DFT results

Mg2Ag3Cd3 [No. 187] / r²SCAN+D3(BJ) (remark: doubtful) / electronic density of states near the Fermi level (within about 0.4 eV): 0.272 states/eV per atom
PtNi2B [No. 63], O(i)^0, 24 atoms per supercell / DFT (r2SCAN) / electronic density of states near the Fermi level (within about 0.4 eV): 0.620 states/eV per atom
LaNiO2 [No. 123], Al(Ni), sublattice concentration 1/8 / DFT (r2SCAN) / electronic density of states near the Fermi level (within about 0.4 eV): 0.095 states/eV per atom / spin polarization near the Fermi level: -12.71 % / net magnetic moment of the simulation cell (spin only): 1.736 Bohr magnetons / highest spin moment of any atom: 1.163 Bohr magnetons
TiVSi4 [C2/m] / AM05 / electronic density of states near the Fermi level (within about 0.4 eV): 0.486 states/eV per atom
Au3Cd5 [No. 15], Sn(Cd) (6-fold site), sublattice concentration 1/20 / DFT (LDA) (remark: doubtful) / electronic density of states near the Fermi level (within about 0.4 eV): 0.256 states/eV per atom
MgLa2Si2 [No. 127], Ce(La), sublattice concentration 1/12 / hybrid DFT (HSE06) / electronic density of states near the Fermi level (within about 0.4 eV): 0.291 states/eV per atom / spin polarization near the Fermi level: 0.31 % / net magnetic moment of the simulation cell (spin only): 1.114 Bohr magnetons / highest spin moment of any atom: 0.997 Bohr magnetons
Fe3Co4Ge [No. 123], Pt(Co), sublattice concentration 1/16 / DFT (PBEsol) / electronic density of states near the Fermi level (within about 0.4 eV): 0.912 states/eV per atom / spin polarization near the Fermi level: -57.68 % / net magnetic moment of the simulation cell (spin only): 55.99 Bohr magnetons / highest spin moment of any atom: 2.814 Bohr magnetons
CsBiN [No. 12] / hybrid DFT (HSE06) / electronic density of states near the Fermi level (within about 0.4 eV): 0.458 states/eV per atom
UOs3B2 [No. 191], Os(U)^0, 36 atoms per supercell / DFT (PBEsol) (remark: doubtful) / electronic density of states near the Fermi level (within about 0.4 eV): 0.679 states/eV per atom / net magnetic moment of the simulation cell (spin only): 2.036 Bohr magnetons / highest spin moment of any atom: 0.726 Bohr magnetons
NbMoSe2Te2 [No. 187], Mo(Te)^0, 24 atoms per supercell / r²SCAN+rVV10 / electronic density of states near the Fermi level (within about 0.4 eV): 0.517 states/eV per atom
In3Ga3P2Sb4 [No. 8], Sb(Ga)^0 (next to 2 P and 2 Sb), 36 atoms per supercell / HSEsol / electronic density of states near the Fermi level (within about 0.4 eV): 0.044 states/eV per atom
MgRh4NiIn2 [No. 123] / DFT (PBEsol) / electronic density of states near the Fermi level (within about 0.4 eV): 0.729 states/eV per atom / spin polarization near the Fermi level: -32.48 % / highest spin moment of any atom: 0.886 Bohr magnetons
Ca2Ir4ZnGa3 [No. 115], V(Ga)^0 (4-fold site), 30 atoms per supercell / DFT (PBEsol) / electronic density of states near the Fermi level (within about 0.4 eV): 0.561 states/eV per atom
Ta2CoIrGe2 [No. 26] / BLYP / electronic density of states near the Fermi level (within about 0.4 eV): 0.462 states/eV per atom
B19 TiPd, Hf(Ti), sublattice concentration 1/16 / hybrid DFT (HSE06) (remark: doubtful: the cells may differ in a second way, such as a distortion that only some of them made, so their differences needn't come from the stated change) / electronic density of states near the Fermi level (within about 0.4 eV): 0.656 states/eV per atom
ScCo3B2 [No. 191], Mg(Sc), sublattice concentration 1/6 / DFT (PBEsol) / electronic density of states near the Fermi level (within about 0.4 eV): 0.621 states/eV per atom